Simulation summary

Q: What does HSE06+D3 give for WMoSe4 in Cm (at 2 GPa)?
A: The cell length a is 12.79 Å, the cell parameter along the b axis is 3.249 Å, the unit cell dimension c is 5.628 Å, the density is 8.548 g cm⁻³, the average nearest-neighbor distance ⟨d$_{NN}$⟩ is 2.502 Å and the shortest W–neighbor distance in the first coordination shell is 2.499 Å.